{"formula": "NbMoCo6", "sg": "P-6m2", "xc": "r2SCAN with spin–orbit coupling", "magnetocrystalline anisotropy energy per unit volume [MJ/m³]": -0.34, "anisotropy energy E_ani [meV per magnetic atom]": -0.033}
{"formula": "K4As2Se5", "sg": "P2_1/c", "xc": "r2SCAN+rVV10 shifted to the HSE06 gap", "α_dir(589 nm) [per μm]": 4.7}
{"formula": "O1-nickel(IV) oxide (NiO2)", "xc": "r2SCAN+U+rVV10", "lattice vibrational entropy at 50 K [J/(mol K)]": 1.5}
{"formula": "CsCoUS3", "sg": "Cmcm", "xc": "r2SCAN+rVV10", "total density of states (TDOS) at E_F [per eV per atom]": 0.26, "unrenormalised electronic heat capacity coefficient [mJ/(mol K²)]": 3.72}